First-principles data

## single Al adatom on Au(111) with both in-plane lattice constants reduced by 1.5%
r²SCAN+rVV10 results
adatom–Au bond length (shortest) at the lowest-barrier diffusion transition state: 2.43 Å
hTS of the easiest hop (zero at the clean surface's outermost atom): 1.78 Å
net Bader charge at the saddle point of the lowest-energy hopping path: 1.24 e
magnitude of the Hirshfeld atomic spin population N↑ − N↓ of the adatom at the easiest hop's saddle point: 0.00 μ_B